DFT results

* TaTe4I in P-1: r²SCAN+rVV10 ∂E_g/∂p -24.3 meV/GPa, calculated bandgap volume deformation potential α_V 0.47 eV, calculated direct-gap volume deformation potential a_V 0.31 eV, bulk modulus −V(∂P/∂V) 19.2 GPa
* LaPtAgAl2 in P4/nmm: r²SCAN real part of the dielectric function at 633 nm -6.6, imaginary part of the dielectric function at 633 nm 13
* C₁₂H₈Cl₂CuN₄ in P2₁/c, No. 14: r²SCAN+rVV10 mean atomic volume 11.4 Å³/atom
* C₂NiO₆Rb₂ in R3̄m, No. 166: r²SCAN+U in-plane (ab) hole effective mass 1.5 mₑ